Simulation summary

PBE gives farringtonite Mg3P2O8 (space group P21/c) (+4.5% shear strain between [100] and [010]) a theoretical direct gap E$_{g}$,dir of 5.138 eV.